RuO2(110)-supported Bi_4 cluster (bare support), lowest form found, unreacted with the surface
functional: r2SCAN+rVV10
remark: this method missed its lab check; the slab's magnetism may be an artefact
energy per atom to break the cluster up completely into isolated adatoms on the surface: 0.45 eV
E_detach (one atom to an isolated adatom): 0.57 eV
average binding energy per atom of the supported cluster, free-atom reference (positive = bound): 2.91 eV
dissociation energy into adsorbed 2-atom and 2-atom clusters: 0.02 eV

rhombohedral yttrium oxyfluoride, Cd substitutional on Y
functional: r2SCAN with HSE06 band edges
remark: a charge may not be stable; such peaks were too low in GaN; this method missed its lab check on levels
luminescence band maximum for radiative capture of an electron by the defect with charge 0: 4.27 eV

conversion of [Au(C2H3N3)(OH)] to [Au(C2H2N3)2]⁻ in water by uptake of one C2H2N3⁻ anion and loss of H2O, ligand, in any protonation state: 1,2,4-triazole
functional: r2SCAN-D4/SMD//B3LYP-D4 with 12 explicit outer waters
remark: the same calculation in ωB97M-V/SMD missed its lab check; the method's mean absolute error on like measurements is 2.9 log units
decadic logarithm of the complexation constant at 25 °C: 12.2

substitutional nitrogen pair on neighboring Se sites in opposite sublayers of substrate-free monolayer MoSe2 (2H phase)
functional: r2SCAN+rVV10 + SOC
remark: such values missed their lab check
(-/0) level relative to the valence band maximum: 1.29 eV
(-/0) level's depth below the conduction band minimum: 0.17 eV
(0/-1) charge transition level relative to the vacuum level: -4.19 eV
(2-/-) level relative to the valence band maximum: 1.46 eV
(2-/-) level's depth below the conduction band minimum: 0.00 eV
(-1/-2) charge transition level relative to the vacuum level: -4.02 eV

AgCl(100), reaction Ag(C2H5)* → Ag vacancy + Ag(C2H5)(g) at a top Ag atom (originally bonded to 4 Cl), 1.81 nm² cell
functional: rev-vdW-DF2//r2SCAN+rVV10
remark: not checked against measurements; a state may be metastable; the whole slab distorted, so it may not be the real surface
energy change on desorption of the etch product: 2.04 eV

Al3Sc (scandium trialuminide) [Pm-3m, #221], Hf diffusing by the vacancy mechanism, starting from Hf on Al's site and a vacancy of Al, whose lowest pair has Hf moved to Sc's site
functional: optB86b-vdW on r2SCAN geometries
remark: not checked against measurements; the host rearranges differently round the pair and the lone vacancy
solute–vacancy binding enthalpy at 0 K (positive when the pair is bound): 0.29 eV

bixbyite In2O3 [Ia-3], N on O's site next to Zn on In's site, charge +1, spin 1/2, on the In site with 6 O at a mean 2.19 Å, about C1 symmetry, nucleus: Zn with 5 O at 2.02 to 2.15 Å, part of the defect, 2.34 Å from the atom with the most spin
functional: r2SCAN on HSE06 geometries
remark: the isotropic part lacks core polarization
isotropic part of the zinc-67 hyperfine coupling: -23.3 MHz
axial hyperfine parameter b(⁶⁷Zn) (where A∥ = a + 2b): -2.39 MHz

gas-phase abstraction reaction of MoBr4 with SiCl3 to give MoBr3 and SiBrCl3
functional: CCSD(T)//ωB97X-D3(BJ)
remark: the same calculation in ωB97M-V missed its lab check on transition metals' reaction enthalpies
molar reaction enthalpy ΔrH at T = 298 K: -111.5 kJ/mol

an extra He atom in amorphous TiN, in one cell, at the highest saddle of the easiest endless path, with nearby atoms Ti 1.86, Ti 1.91, Ti 2.22, Ti 2.27 Å away, without zero-point energy
functional: r2SCAN
remark: not checked against measurements; for H in metallic glasses such barriers are mostly above the measured ones; a learned potential made the glass
activation energy of permeability per atom relative to He gas: 3.31 eV
activation energy for diffusion Qd: 2.15 eV

CF2 on an initially clean, non-crystalline Al2O3 surface, coverage 0.90 per nm², intact
functional: ωB97M-V//r2SCAN+rVV10
remark: not checked against measurements; one small patch, and a learned potential made the glass; at best metastable, as a reacted form is lower in r2SCAN+rVV10
binding energy to the surface (negative if bound): -1.46 eV

ordered In0.5Al0.5P [P-4m2, #115], Re substitutional on In
functional: DD-RSH-CAM
remark: spin-orbit coupling matters here, and is left out; less sure for a partly filled d or f shell; a charge may not be stable
(+/2+) level relative to the valence band maximum: 0.22 eV
(+/2+) level's depth below the conduction band minimum: 2.15 eV

amorphous In-Ga mixed oxide with a molar In-to-Ga ratio of 1:5, O atom (neighbours Ga at 1.84 Å (which has 4 O), Ga at 1.86 Å (5 O), Ga at 1.93 Å (4 O); 2.46 Å from the defect) at an O vacancy with two H 3.9 and 4.1 Å away (charge 0; as two H on metals; the missing O was bonded to 3 Ga; the metals nearest to the vacant site are Ga at 2.1 Å, Ga at 2.1 Å, Ga at 2.8 Å, Ga at 2.9 Å and Ga at 2.9 Å)
functional: HSE06 on r2SCAN geometries
remark: such values missed their lab check; a learned potential made the glass; includes a lasting rearrangement of the glass
¹⁷O quadrupolar coupling constant C_Q: 5.21 MHz
EFG tensor asymmetry: 0.34